Simulation summary

monoclinic Ga2PtCoTe6 (space group C2/m, #12) by r2SCAN+rVV10 => average volume per atom 27 A^3/atom
monoclinic Sn5Co4 (space group C2/m, #12) by r2SCAN => average volume per atom 18 A^3/atom
triclinic GaInNi2O5 (space group P1, #1) by r2SCAN+U => average volume per atom 11 A^3/atom
SrCu2RhN3 (space group Pm) by r2SCAN => average volume per atom 18 A^3/atom
trigonal Al3AgO5 (space group P-3m1, #164) by r2SCAN => average volume per atom 10 A^3/atom
monoclinic IrIn2O5 (space group C2/c, #15) by r2SCAN => average volume per atom 12 A^3/atom
monoclinic Ru2ZrO5 (space group P2_1/c, #14) by r2SCAN => average volume per atom 11 A^3/atom
orthorhombic AlAgSr (space group Ima2, #46) by r2SCAN => average volume per atom 25 A^3/atom